Compound; Space group; System; Method; IP [eV]
La2Si2O7; P21/m; (001) surface; r²SCAN; 6.98